Computed values

crystal & case & functional & computed energy gap [eV] \\
\hline
CuAu-ordered AlInAs$_2$ & uniaxially strained by +1.6% along [110], zero transverse strain & DFT-HSE06 & 1.3 \\